DFT results

## Ho3ScO6 (space group R-3)
HSE06 with spin-orbit coupling where it matters, at 300 K results
remark: without spin-orbit coupling
density-of-states mass of the electrons in HSE06: 0.48 mₑ

## cubic spinel zinc gallium oxide
HSE06 with spin-orbit coupling where it matters, at 300 K results
density-of-states mass of the electrons in HSE06: 0.28 mₑ

## orthorhombic calcium orthosilicate (space group Pbam)
HSE06 with spin-orbit coupling where it matters, at 300 K results
density-of-states mass of the electrons in HSE06: 0.53 mₑ